Computed values

1. α-cristobalite SiO2(101) with a surface NH2 density of 4.9 nm⁻², band of the antisymmetric C-H stretch of CH3 bonded to N (the lower in wavenumber of 2 such; 3 modes per cell) at the reacting site after the step N-H* + Hf(NEtMe)4 → N-Hf(NEtMe)3* + HNEtMe, cell area 1.6 nm²: r²SCAN+rVV10 (remark: one of several forms of this termination; the product may have lower forms) mean length of the stretching bonds 1.102 Å, Cartesian force constant between the bond's two atoms (along the bond) 27.1 eV/Å²
2. gas-phase EI fragmentation CH2I + e⁻ → [CHI]⁺ + H + 2e⁻: ωB97M-V//ωB97X-D3(BJ) (remark: not checked against measurements) thermochemical threshold energy at 0 K 13.05 eV
3. pre-reaction complex of the gas-phase ligand exchange WO2Cl2 + AlH3 → WH(O)2Cl + AlH2Cl, calculated as a singlet: PBE0-D3(BJ)//ωB97X-D3(BJ) (remark: not checked against measurements) enthalpy at 298 K relative to the separated reactants -141.9 kJ/mol
4. Pca2₁ Hf0.5Zr0.5O2 with 3.12% Cd on cation sites, compensated by vacancies on 1.56% of O sites, unstressed, one Zr16Hf15CdO63 SQS, uniform polarization inversion, polar → tetragonal → reversed polar: r²SCAN+rVV10 mean travel of the anions relative to the cations 0.537 Å, effective charge of an anion over its travel -1.96 e
5. a-InGaO (In:Ga = 2:1), O atom (bonded to 3 In and 1 Ga; to 2 In and 1 Ga without the defect; 2.93 Å from the defect) at an O vacancy holding one H (charge -1; as H on metal; the missing O was bonded to 3 In and 1 Ga; nearest metals In at 1.7 Å, Ga at 2.2 Å, In at 2.2 Å, Ga at 2.5 Å and Ga at 3.5 Å): DFT (r2SCAN) (remark: such values missed their lab check; a learned potential made the glass; metals trap two of the electrons, and in HSE06 such forms are almost never as stable as charge +1) quadrupole coupling C_Q of ¹⁷O 3.97 MHz, field-gradient asymmetry η 0.11
6. interstitial H near the interface of h-BN on monolayer MoS2, 3.6 Å into the h-BN from interface 2, bonded to 1 N at charge +1, bonded to 2 B at charge -1, Fermi level at the VBM of monolayer MoS2, against H2 molecules: r²SCAN+rVV10 (remark: one site in one model; includes a wider rearrangement of the stack; not converged with the cell's size; not checked against measurements) formation energy (charge +1) -0.32 eV
7. perovskite SrTiO3 with 2 Al substituting for Ti and 1 O vacancy per 8 formula units, lowest arrangement found, stress-free, space group Amm2, pseudocubic axes a ≤ b ≤ c: DFT (PBEsol) (remark: not checked against measurements) lattice constant a 3.852 Å, lattice constant b 3.852 Å, lattice constant c 3.889 Å, volume per formula unit 57.71 Å³, mean bond angle at the anions that join octahedra 171.4 degrees
8. an O vacancy near the interface of Al2O3 on As-terminated In0.5Ga0.5As(001), 5.2 Å into the amorphous Al2O3 from interface 1, the upper As-terminated (001) face of In0.5Ga0.5As against Al2O3, at a site bonded to 3 Al: TASK (remark: one site in one model; the glass itself may hold the carrier; the same calculation in HSE06 missed its lab check) transition level above valence band of In0.5Ga0.5As (+1/0) 0.08 eV
9. gas-phase dissociative electron attachment e⁻ + OtBu → tBu⁻ + O, parent molecule: tert-butoxyl radical: CCSD(T)//ωB97X-D3(BJ) (remark: not checked against measurements) thermochemical threshold energy at 0 K 3.91 eV
10. imidazole adsorbed on TiN(111), with a full layer of O in the places of the next N, intact molecule, surface coverage 1.08 nm^-2: r²SCAN+rVV10 (remark: an idealized termination; a bond of the surface opens) shortest bond from adsorbate N to surface Ti 2.09 Å, largest change in C-N bond length on adsorption -0.018 Å
11. amorphous In-Ga-Zn-O (In:Ga:Zn = 2:1:1), O atom (bonded to 3 In and 1 Ga; to 4 In without the defect; 2.92 Å from the defect) at an O vacancy holding one H (charge +1; as H on metal; the missing O was bonded to 1 In, 1 Ga and 1 Zn; nearest metals Zn at 1.7 Å, In at 2.1 Å, Ga at 2.5 Å, Ga at 3.0 Å and Zn at 3.6 Å): DFT (r2SCAN) (remark: not checked against measurements; a learned potential made the glass; includes a lasting rearrangement of the glass; without the cell's charged background, about 0.2 eV higher per unit of positive charge; with the core hole its sign may differ) initial-state O 1s binding-energy shift (relative to its element's mean in the defect-free film) -0.27 eV, initial-state O 1s binding-energy shift (relative to the same atom without the defect) 0.13 eV
12. gallium mononitride, point defect N_Ga, total magnetization (μB): 1 for q = +3, 0 for q = +2: DFT (r2SCAN) (remark: one charge would lose its carrier to a band; from an extrapolated curve; such barriers missed their lab check, and real ones can be far lower) classical capture barrier from the configuration-coordinate curves (electron capture at charge +3) 1.92 eV, Marcus capture barrier (electron capture at charge +3) 1.61 eV, Marcus capture barrier (hole capture at charge +2) 0.25 eV
13. MoSe2/MoSe2/WSe2 trilayer (bottom to top) with AbA BaB AbA stacking, stacking listed bottom to top, anions in uppercase, layers strained to a common in-plane lattice constant: HSE06 on r²SCAN+rVV10 geometries (remark: not checked against measurements) calculated band gap 1.61 eV
14. isolated neutral Cu–Hf atom pair, lowest state found, head-on (180° c.m. scattering), c.m. energies: scalar-relativistic ωB97M-V (remark: not checked against measurements; lacks spin-orbit coupling, which matters here) distance of closest approach (at 1 eV) 1.915 Å, distance of closest approach (at 3 eV) 1.779 Å, distance of closest approach (at 10 eV) 1.551 Å, distance of closest approach (at 30 eV) 1.321 Å, distance of closest approach (at 100 eV) 1.072 Å
15. amorphous InGaZnO4 (cooled at 270 K/ps), In atom (bonded to 5 O and 1 H; to 6 O without the defect; 2.29 Å from the defect) at an O vacancy holding one H (charge -1; as H on metal; the missing O was bonded to 2 In and 2 Zn; nearest metals Zn at 1.8 Å, In at 2.1 Å, Zn at 2.1 Å, In at 2.4 Å and Ga at 3.3 Å): DFT (r2SCAN) (remark: such values missed their lab check, which had only other elements; a learned potential made the glass; it may ionize in a larger cell; metals trap two of the electrons, and in HSE06 such forms are almost never as stable as charge +1) quadrupole coupling C_Q of ¹¹⁵In 283 MHz, field-gradient asymmetry η 0.67
16. wurtzite AlN with Sc on 16.7% of the cation sites, with the dopants filling adjacent basal planes in turn, stress-free, Al40Sc8N48 cell, lowest unconstrained path found for polarization reversal in 48 formula units: HSE06 on r²SCAN+rVV10 geometries calculated band gap (at the transition state) 4.55 eV
17. amorphous BN with sp² bonding, reaction B-N + H2 → B-H + H-N of one molecule with one B-N bond, single typical site: bond length 1.46 Å, B under attack with 3 N neighbors, departing N with 3 B neighbors and angles to the bond of 119° and 129°: transition-state theory on r²SCAN+rVV10 (remark: not checked against measurements; the glass is a bond-switching model; may be several orders of magnitude too high; the attacked bond doesn't fully break; no tunnelling or back reaction) log10 of the rate constant in s⁻¹ (once the molecule is beside the bond, 25 °C) -25.8, log10 of the rate per bond in s⁻¹ (in equilibrium with the gas at 1 bar, 25 °C) -26.9
18. amorphous In-Ga oxide (In:Ga = 3:1), O atom (neighbours Ga at 1.86 Å (which has 4 O), Ga at 1.88 Å (4 O), In at 2.43 Å (6 O)), defect-free, quenched sample 2, 1 eV broadening, energy scale calibrated to ZnO's measured peak: r²SCAN with a full core hole (remark: not checked against measurements; a learned potential made the glass) peak cross-section of the O K-edge absorption (1st of 2 peaks) 1.14 Mb, peak cross-section of the O K-edge absorption (2nd of 2 peaks) 0.65 Mb
19. isolated Zr atom on suspended single-layer h-BN containing a hexavacancy (one hexagonal ring removed), as adsorbed: r²SCAN+rVV10 (remark: this method missed its lab check) distance from the sheet's mid-plane 0.00 Å
20. germanium, point defect Cr_Ge, defect charge -1, spin magnetic moment 3 μB: DFT (r2SCAN) displacement of Cr from the lattice site 0.09 Å
21. hafnon (hafnium(IV) silicate), point defect V_Si, charge 0, spin 1, about C1 symmetry, nucleus: O with 1 Si at 1.63 Å and 2 Hf at 2.15 to 2.23 Å, 3.28 Å from the atom with the most spin: DD-PBE0 on HSE06 geometries (remark: a lower, rearranged state exists; the state is in doubt; the sign means little, as η is near 1) quadrupole coupling eQVzz/h of ¹⁷O -2.62 MHz
22. bare Ru(0001) surface, reaction Hf(OtBu)4 → Hf(OtBu)3* + OtBu* (Hf(OtBu)4 = tetrakis(tert-butoxo)hafnium) at a full inhibitor layer of pyridine (bound by pyridine → pyridine*; 2.5 per nm²), 1.57 nm² supercell: r²SCAN+rVV10 (remark: the inhibitors move aside, over an unknown barrier) Bader charge of the reacting Ru atom at the transition state 0.19 e, Bader charge of the reacting Hf atom at the transition state 2.60 e, Bader charge of the reacting O atom at the transition state -1.13 e
23. gas-phase reaction CoCl2(AsH3) → CoCl2 + AsH3: ωB97M-V//PBE0-D3(BJ) (remark: this method missed its lab check) bond dissociation enthalpy at 298 K 42.5 kJ/mol, Gibbs energy of reaction at 298 K and 1 bar 10 kJ/mol, Gibbs energy of reaction at 500 K and 1 bar -14 kJ/mol, Gibbs energy of reaction at 700 K and 1 bar -37 kJ/mol
24. the gas-phase reaction W(CO)5(SMe2) → W(CO)4(SMe2) + CO: PBE0-D3(BJ) (remark: this method missed its lab check) bond dissociation enthalpy at 298 K 185.9 kJ/mol, reaction entropy at 298 K and 1 bar 157 J/(mol K)